Computed values

V3Ni4Pt (I4/mmm) | r2SCAN meta-GGA | volume scaling exponent of the magnetic moment 5.67 | bulk modulus of elasticity 227 GPa
VMnRuPt (Pmmm) | r2SCAN meta-GGA | volume scaling exponent of the magnetic moment 3.11 | bulk modulus of elasticity 142 GPa